First-principles data

r2SCAN+SOC run on BaSrMo2O8 (Pm), (100)-plane biaxial strain: +0.8% finished: strain energy per atom = 0.323 meV per atom, half-trace of the in-plane stress tensor (compression negative) = 0.397 GPa
PET-OMat-S (machine-learned potential) run on TiNiSi4 (R-3m), +1.5% uniaxial strain along [11-20], other dimensions held finished: strain energy per atom = 1.937 meV per atom, uniaxial tensile stress (negative in compression) = 2.741 GPa
r2SCAN+D3(BJ)-ATM run on Sn3Si5GeC3 (Cm), under biaxial strain of +3% in the (001) plane, other dimensions fixed finished: strain energy per atom = 25.49 meV per atom, half-trace of the in-plane stress tensor (compression negative) = 7.012 GPa
r2SCAN+rVV10+SOC run on SnGe3SeTe3 (Pm), (001)-plane biaxial strain: -1% finished: strain energy per atom = 1.366 meV per atom, half-trace of the in-plane stress tensor (compression negative) = -0.789 GPa
LDA run on ZnIn2Se4 (P-42m), +2% biaxial strain in the (001) plane finished: strain energy per atom = 3.225 meV per atom, half-trace of the in-plane stress tensor (compression negative) = 0.980 GPa
PBEsol run on Sr5Se4Te (Immm), +3.6% uniaxial strain along [001] finished: strain energy per atom = 7.179 meV per atom, uniaxial tensile stress (negative in compression) = 2.062 GPa
PBEsol run on YAlN2 (P3m1), under uniaxial strain of +3% in the [1-100] direction finished: strain energy per atom = 4.851 meV per atom, uniaxial tensile stress (negative in compression) = 3.666 GPa
r²SCAN run on Mg2Zn2S3Se (P3m1), ε = +2% along [11-20], all other strain components zero finished: strain energy per atom = 2.677 meV per atom, uniaxial tensile stress (negative in compression) = 1.925 GPa
PET-MAD-S 1.6 (machine-learned potential) run on CuNb2Sb3 (P-4m2), -0.75% uniaxial strain along [001] finished: strain energy per atom = 0.525 meV per atom, uniaxial tensile stress (negative in compression) = -1.152 GPa
GFN1-xTB (tight binding) run on SnGeSi4 (I-4m2), (001)-plane biaxial strain: -2.25% finished: strain energy per atom = 7.948 meV per atom, half-trace of the in-plane stress tensor (compression negative) = -2.436 GPa
PET-OMat-S (machine-learned potential) run on TaW3Mo4 (Pmmm), (100)-plane biaxial strain: +1.5% finished: strain energy per atom = 11.00 meV per atom, half-trace of the in-plane stress tensor (compression negative) = 7.093 GPa
r2SCAN+rVV10 run on indium vanadate-V, (001)-plane biaxial strain: -1.5% finished: strain energy per atom = 4.631 meV per atom, half-trace of the in-plane stress tensor (compression negative) = -4.617 GPa
r²SCAN run on zinc selenide, (110)-plane biaxial strain: -1% finished: strain energy per atom = 1.858 meV per atom, half-trace of the in-plane stress tensor (compression negative) = -1.240 GPa
PET-OMAD-S (machine-learned potential) run on ZnZrF6 (R-3), +1.6% uniaxial strain along [0001], other dimensions held finished: strain energy per atom = 1.090 meV per atom, uniaxial tensile stress (negative in compression) = 0.478 GPa
PBEsol run on ZnCd4S2Se3 (R3m), (0001)-plane biaxial strain: -2% finished: strain energy per atom = 5.871 meV per atom, half-trace of the in-plane stress tensor (compression negative) = -1.859 GPa
PBEsol run on Zr2N2Se (P63/mmc), -1% biaxial strain in the (0001) plane finished: strain energy per atom = 3.212 meV per atom, half-trace of the in-plane stress tensor (compression negative) = -3.501 GPa
PET-OMat-S+D3(BJ) (machine-learned potential) run on aluminum phosphide (P4_2/mnm), under biaxial strain of +3% in the (100) plane, other dimensions fixed finished: strain energy per atom = 21.21 meV per atom, half-trace of the in-plane stress tensor (compression negative) = 5.094 GPa
r²SCAN run on InAl3Sb2As2 (Cm), +0.8% biaxial strain in the (010) plane finished: strain energy per atom = 1.356 meV per atom, half-trace of the in-plane stress tensor (compression negative) = 0.985 GPa
PBEsol run on SnPbGe3Si3 (Pm), (001)-plane biaxial strain: +1.6% finished: strain energy per atom = 4.620 meV per atom, half-trace of the in-plane stress tensor (compression negative) = 1.864 GPa
PBEsol run on ordered In0.5Al0.5P (P-4m2), (001)-plane biaxial strain: +2% finished: strain energy per atom = 5.691 meV per atom, half-trace of the in-plane stress tensor (compression negative) = 1.984 GPa
PET-OMat-S (machine-learned potential) run on wurtzite boron nitride, under uniaxial strain of +1.2% in the [1-100] direction finished: strain energy per atom = 2.374 meV per atom, uniaxial tensile stress (negative in compression) = 10.47 GPa
r²SCAN run on GaAlS2Se (Cm), +2.4% uniaxial strain along [010] finished: strain energy per atom = 3.821 meV per atom, uniaxial tensile stress (negative in compression) = 2.233 GPa
LDA run on Ga3AlAs3Sb (R3m), sheared by +1.2% between the [0001] and [1-100] axes finished: strain energy per atom = 0.367 meV per atom, shearing stress (τ) = 0.421 GPa
r²SCAN run on Sn2Ge2S3Se (Cm), (001)-plane biaxial strain: +2% (remark: doubtful: it relaxed to a cell whose proportions differ from the given one's by over 8%) finished: strain energy per atom = 2.665 meV per atom, half-trace of the in-plane stress tensor (compression negative) = 0.837 GPa